DFT results

[PBEsol on HSE06 geometries] 3C-carborundum (space group F-43m, cubic), nickel-for-silicon substitution (Ni_Si), 3C polytype, charge 0, spin 1, about Cs symmetry, nucleus: Si with 4 C at 1.88 to 1.90 Å, 3.09 Å from the atom with the most spin (remark: the isotropic part lacks core polarization): isotropic hyperfine constant a(²⁹Si) = -3.75 MHz, axial component b of the ²⁹Si hyperfine tensor (A∥ = a + 2b) = 0.27 MHz
[DD-PBE0 on HSE06 geometries] diamond cubic Si (space group Fd-3m), Ag on Si's site, charge +1, spin 1, about Cs symmetry, nucleus: Si with 3 Si at 2.33 to 2.35 Å and 1 Ag at 2.49 Å, with the most spin (remark: the ground state is unsure; the isotropic part lacks core polarization): isotropic hyperfine constant a(²⁹Si) = -43.1 MHz, axial component b of the ²⁹Si hyperfine tensor (A∥ = a + 2b) = -17.7 MHz
[PBEsol on HSE06 geometries] β-trisilicon tetranitride, hafnium–silicon defect pair (Hf_Si–Si_N), charge -2, spin 1/2, on the N site with 3 Si at a mean 1.74 Å, about C1 symmetry, nucleus: Si with 1 N at 2.21 Å and 2 Si at 2.39 to 2.46 Å, part of the defect and with the most spin (remark: the isotropic part lacks core polarization): isotropic hyperfine constant a(²⁹Si) = -13.1 MHz, axial component b of the ²⁹Si hyperfine tensor (A∥ = a + 2b) = -42.8 MHz